Computed values

According to r2SCAN + spin-orbit coupling, Mg2PoS (space group No. 122) has a valence-band spin-splitting energy of 0.00 meV and an energy separation of the spin-split conduction bands of 0.00 meV.
According to r2SCAN, CmCu2P2 (space group No. 164) has a maximum ρλ over the transport axes of 14.0 ×10⁻¹⁶ Ω m² and a spin polarisation of the current of 54 %.
At the r2SCAN level, Sr3Pd2As4 (space group No. 12) shows an average atomic basin volume of strontium from Bader analysis of 19.1 Å³, an average atomic basin volume of palladium from Bader analysis of 24.9 Å³ and an average atomic basin volume of arsenic from Bader analysis of 27.1 Å³.
At the r2SCAN level, BaNiCuGe2 (space group No. 119) shows an electron occupation of the 4s subshell per germanium atom of 1.7, a mean energy of the filled germanium 4s states measured from the Fermi level of -8.64 eV, an electron occupation of the 4p subshell per germanium atom of 3.4 and a mean energy of the filled germanium 4p states measured from the Fermi level of -2.77 eV.